compound	symmetry	system	functional	remark	result
TiNb2Mo3	P4/mmm	(110) surface, 4.5 Å film	HSE03	-	DOS near E<sub>F</sub> (about ±0.2 eV) 1.099 states/eV per atom
Mo<sub>2</sub>Ru<sub>3</sub>Ni(11-20) surface	P3m1, trigonal	film thickness 4.1 Å	HSE06	-	DOS near E<sub>F</sub> (about ±0.2 eV) 0.667 states/eV per atom
ordered Zr<sub>0.5</sub>Ti<sub>0.5</sub>N	I4<sub>1</sub>/amd, tetragonal	-	SCAN+rVV10	-	DOS near E<sub>F</sub> (about ±0.2 eV) 0.397 states/eV per atom
UV2O6	P-31m	-	r²SCAN	doubtful	DOS near E<sub>F</sub> (about ±0.2 eV) 0.492 states/eV per atom; spin polarisation in the vicinity of the Fermi level 100 %
Mo<sub>2</sub>CoNi	I4/mmm, tetragonal	-	LDA	-	DOS near E<sub>F</sub> (about ±0.2 eV) 0.967 states/eV per atom; average Fermi velocity 3.403 10⁵ m/s; highest spin moment of any atom 0.001 Bohr magnetons
HfTaNb	I4mm, tetragonal	-	HSE06	-	DOS near E<sub>F</sub> (about ±0.2 eV) 1.066 states/eV per atom; average Fermi velocity 4.532 10⁵ m/s
Y<sub>5</sub>RuCu<sub>4</sub>(110) surface	P4/mmm, tetragonal	film thickness 4.8 Å	HSE06	doubtful	DOS near E<sub>F</sub> (about ±0.2 eV) 0.567 states/eV per atom
TaRhP	Pnma	(001) surface, 14.3 Å film	HISS	-	DOS near E<sub>F</sub> (about ±0.2 eV) 0.517 states/eV per atom
PdAgF<sub>4</sub>(100) surface	C2/m, monoclinic	film thickness 7.1 Å	PBEsol	-	DOS near E<sub>F</sub> (about ±0.2 eV) 0.243 states/eV per atom
AgSn4	P4/nbm	(101) surface, 8.8 Å film	HSE06	doubtful	DOS near E<sub>F</sub> (about ±0.2 eV) 0.304 states/eV per atom
BaNi<sub>3</sub>Ga<sub>2</sub>(100) surface	P-1, triclinic	film thickness 8.2 Å	HSEsol	-	DOS near E<sub>F</sub> (about ±0.2 eV) 0.391 states/eV per atom
Y<sub>6</sub>BS<sub>5</sub>(010) surface	C2/m, monoclinic	film thickness 11.6 Å	HSE06	-	DOS near E<sub>F</sub> (about ±0.2 eV) 0.393 states/eV per atom